Calculated properties

With rev-vdW-DF2, we obtain for atomic H adsorbed on Ni/Si-terminated NiSi(111) precovered with 1.3 (EtCp) per nm² (1.54 nm² cell) (remark: this method missed its lab check on clean surfaces) a formation energy with H$_2$(g) as the reference state of -0.62 eV.
Calculations on cyclic CCH(O)CH$_2$CH$_2$CCHCH$_2$CH$_2$ adsorbed on the Rh(100) surface with optB88-vdW//rev-vdW-DF2 (remark: the same calculation in rev-vdW-DF2 missed its lab check; some starts fell apart, so it may be short-lived) yield a formation energy (gas-phase references: H$_2$O, CH$_4$, H$_2$) of 6.51 eV.
Calculations on Ir(cyclo[CCHCHCHCH])(CH2CHCHCH2) adsorbed on Ir(100) with r2SCAN+rVV10//rev-vdW-DF2 (remark: the same calculation in rev-vdW-DF2 missed its lab check; an adsorbate's ring lies on the surface, and has nearly left its metal) yield a reaction energy of formation from solid iridium, gaseous CH$_4$ and gaseous H$_2$ of 6.95 eV.
Calculations on interstitial Ge near the interface of HfO2/SiO2 on Si0.75Ge0.25(001) strained to Si (0.3 Å into the Si0.75Ge0.25 from interface 4, the lower (001) face of Si0.75Ge0.25 against SiO2, bonded to 3 Ge + 2 Si at charge +2, bonded to 1 Ge + 1 H + 1 Si at charge -1, Fermi level at the VBM of Si0.75Ge0.25, against Ge) with DFT-r2SCAN (remark: one site in one model; the defect moves or rebonds away from this site; not checked against measurements) yield a defect formation energy E$_f$ for q = 0 of 2.00 eV and a defect formation energy E$_f$ for q = -1 of 3.10 eV.
With rev-vdW-DF2, we obtain for CF$_2$ on the (111) surface of platinum (remark: this method missed its lab check) a formation energy (gas-phase references: HF, CH$_4$, H$_2$) of 1.89 eV.
With r2SCAN+rVV10//rev-vdW-DF2, we obtain for CH3CHI adsorbed on Mo(110) precovered with 5.3 Br per nm² (1.12 nm² cell) (remark: the same calculation in rev-vdW-DF2 missed its lab check on clean surfaces; an adsorbed state may be short-lived) a formation energy (gas-phase references: CH$_4$, HI, H$_2$) of 3.28 eV.
With r2SCAN+rVV10//rev-vdW-DF2, we obtain for SiH$_2$I adsorbed on Ni-terminated δ-Ni$_2$Si(100) (axes b < a < c) precovered with 13.4 Si per nm² (1.05 nm² surface supercell) (remark: the same calculation in rev-vdW-DF2 missed its lab check on clean surfaces; the surface itself rearranges) a formation energy (gas-phase references: SiH$_4$, HI, H$_2$) of -2.14 eV.
With DFT-r2SCAN, we obtain for H interstitial close to the Si(111)/Si$_3$N$_4$ interface (0.3 Å into the Si from interface 1, bonded to 1 N at charge +1, bonded to 1 Si at charge -1, Fermi level at the VBM of Si, against H2 molecules) (remark: one site in one model; its depth differs with its charge; not checked against measurements) a defect formation energy E$_f$ for q = +1 of -0.32 eV.
With optB88-vdW//rev-vdW-DF2, we obtain for Ru(dmpd) adsorbed on Ru(10-15) precovered with 13.3 O per nm² (1.35 nm² cell, dmpd: 2,4-dimethylpentadienyl) (remark: the same calculation in rev-vdW-DF2 missed its lab check on clean surfaces; the search may have missed a lower arrangement of the layer) a reaction energy of formation from solid ruthenium, gaseous CH$_4$ and gaseous H$_2$ of 5.53 eV.
Calculations on V_Si near the interface of HfO$_2$ over SiO$_2$ on Si(110) (6.5 Å into the Si from interface 1 (upper Si(110) face against SiO$_2$), 4 Si-bonded site, E$_F$ at VBM(Si), Si reservoir) with DFT-r2SCAN (remark: one site in one model; a nearby site is lower; a lower state of another sort isn't counted; not checked against measurements) yield a defect formation energy E$_f$ for q = +2 of 3.83 eV, a defect formation energy E$_f$ for q = +1 of 3.49 eV and a defect formation energy E$_f$ for q = -1 of 4.04 eV.
With rev-vdW-DF2, we obtain for AlHF adsorbed on the (100) facet of NiAl with Al as the terminating layer (remark: this method missed its lab check) a ΔE$_f$ vs. Al(s) and HF(g) of -2.63 eV.
Calculations on adsorbed CH$_3$N(CH$_3$)CH$_2$CH$_2$N on Co/Si-terminated CoSi$_2$(110) with rev-vdW-DF2 (remark: this method missed its lab check) yield a formation energy (gas-phase references: CH$_4$, NH$_3$, H$_2$) of 2.32 eV.
Calculations on Cl interstitial in amorphous In-Ga-Zn-O (In:Ga:Zn = 2:3:1) (for E$_F$ at the CB minimum and ½Cl$_2$ as the reservoir, at the position where Cl settles at charge -1 as chloride, with bond distances to In of 2.57, 2.65 and 2.76 Å) with HISS (remark: a learned potential made the glass; not checked against measurements; one site in one model) yield an E^f (q = -1) of -1.51 eV.
Calculations on PF$_2$ on (110)-oriented tetragonal MoSi$_2$ with a mixed Mo/Si terminating layer with r2SCAN+rVV10//rev-vdW-DF2 (remark: the same calculation in rev-vdW-DF2 missed its lab check; some starts fell apart, so it may be short-lived) yield a formation energy (gas-phase references: HF, PH$_3$, H$_2$) of -1.93 eV.
With DFT-r2SCAN, we obtain for a Ge monovacancy near the interface between GeO$_2$ and Ge(001) (interface 2, 8.4 Å deep in Ge, site with Ge coordination number 4, μ$_e$ at the VBM of Ge, Ge as the atomic reservoir) (remark: one site in one model; not converged with the cell's size; not checked against measurements) a defect formation energy E$_f$ for q = +1 of 3.36 eV, a defect formation energy E$_f$ for q = -1 of 2.76 eV, a defect formation energy E$_f$ for q = -2 of 2.76 eV and a defect formation energy E$_f$ for q = -3 of 3.24 eV.
With r2SCAN+rVV10//rev-vdW-DF2, we obtain for AlH(CH$_3$) on Al-terminated Al$_3$Ta(110) with a preadsorbed N(CH$_3$)$_2$ density of 3.6 × 10¹⁴ cm⁻² (1.4 nm² surface supercell) (remark: the same calculation in rev-vdW-DF2 missed its lab check on clean surfaces; an adsorbed state may be short-lived) a ΔE$_f$ vs. Al(s) and CH$_4$(g) of -0.38 eV and a shift in adsorption energy vs. the clean surface (positive if weaker) of -0.39 eV.
Calculations on CH on the Co/Si-terminated CoSi(100) surface at an initial Si adatom coverage of 15.4 nm⁻² (1.17 nm² surface supercell) with rev-vdW-DF2 (remark: this method missed its lab check on clean surfaces) yield a formation energy referenced to gas-phase CH$_4$ and H$_2$ of 0.40 eV and a shift in adsorption energy vs. the clean surface (positive if weaker) of -0.86 eV.
With HISS, we obtain for an O vacancy near the interface of amorphous SiO2 on β-Ga2O3(-201) (3.0 Å into the β-Ga2O3 from interface 2, at a site bonded to 4 Ga, Fermi level at the VBM of β-Ga2O3, against O2 molecules) (remark: one site in one model; not checked against measurements) a defect formation energy E$_f$ for q = +1 of 2.12 eV, a defect formation energy E$_f$ for q = 0 of 5.33 eV and a defect formation energy E$_f$ for q = -1 of 10.39 eV.
With DFT-r2SCAN, we obtain for an O vacancy near the interface of orthorhombic Hf$_{0.5}$Zr$_{0.5}$O$_2$(100) on amorphous Al$_2$O$_3$ (3.4 Å into the amorphous Al2O3 from interface 1, at a site bonded to 3 Al, Fermi level at the VBM of orthorhombic Hf0.5Zr0.5O2, against O2 molecules) (remark: one site in one model; the defect moves or rebonds away from this site; a lower structure may be missing; not checked against measurements) a defect formation energy E$_f$ for q = +2 of -1.59 eV.
Calculations on interstitial O near the interface of amorphous HfO2 on amorphous In2O3 (1.7 Å into the amorphous HfO2 from interface 2, bonded to 2 In + 1 O at charge +2, bonded to 2 Hf + 1 In at charge -2, Fermi level at the VBM of amorphous In2O3, against O2 molecules) with HISS (remark: one site in one model; the defect moves or rebonds away from this site; not converged with the cell's size; not checked against measurements) yield a defect formation energy E$_f$ for q = -1 of 3.44 eV.
With HISS, we obtain for a Ga vacancy near the interface of Si$_3$N$_4$ on polar Al$_{0.25}$Ga$_{0.75}$N (5.8 Å into the Al0.25Ga0.75N from interface 1, the metal face, (0001), of Al0.25Ga0.75N against Si3N4, at a site bonded to 4 N, Fermi level at the VBM of Al0.25Ga0.75N, against α-Ga) (remark: one site in one model; the defect moves or rebonds away from this site; a hybrid's energy for a metal is a doubtful reference; not checked against measurements) a defect formation energy E$_f$ for q = +4 of 2.94 eV, a defect formation energy E$_f$ for q = +3 of 3.58 eV and a defect formation energy E$_f$ for q = +2 of 5.09 eV.
Calculations on an O vacancy near the interface of orthorhombic HfO$_2$(100) on amorphous SiO$_2$ (4.5 Å into the orthorhombic HfO2 from interface 2, at a site bonded to 3 Hf, Fermi level at the VBM of orthorhombic HfO2, against O2 molecules) with DFT-HSE06 (remark: one site in one model; not checked against measurements) yield a defect formation energy E$_f$ for q = +2 of -0.95 eV, a defect formation energy E$_f$ for q = +1 of 2.59 eV, a defect formation energy E$_f$ for q = 0 of 6.63 eV, a defect formation energy E$_f$ for q = -1 of 11.97 eV and a defect formation energy E$_f$ for q = -2 of 17.30 eV.
With DFT-HSE06, we obtain for an N vacancy near the interface of SiO$_2$ on polar Al$_{0.25}$Ga$_{0.75}$N surfaces (0.7 Å into the Al0.25Ga0.75N from interface 2, the N face, (000-1), of Al0.25Ga0.75N against SiO2, at a site bonded to 1 Al + 2 Ga + 1 Si, Fermi level at the VBM of Al0.25Ga0.75N, against N2 molecules) (remark: one site in one model; the defect moves or rebonds away from this site; not checked against measurements) a defect formation energy E$_f$ for q = +1 of -0.23 eV, a defect formation energy E$_f$ for q = 0 of 3.45 eV and a defect formation energy E$_f$ for q = -1 of 7.31 eV.
Calculations on an O vacancy near the interfaces of Hf$_{0.5}$Zr$_{0.5}$O$_2$ over SiO$_2$ on Si(001) (1.3 Å into the amorphous SiO2 from interface 4, the lower (001) face of Si against SiO2, at a site bonded to 2 Si, Fermi level at the VBM of Si, against O2 molecules) with DFT-HSE06 (remark: one site in one model; not checked against measurements) yield a defect formation energy E$_f$ for q = +2 of 6.33 eV, a defect formation energy E$_f$ for q = +1 of 6.54 eV and a defect formation energy E$_f$ for q = 0 of 5.60 eV.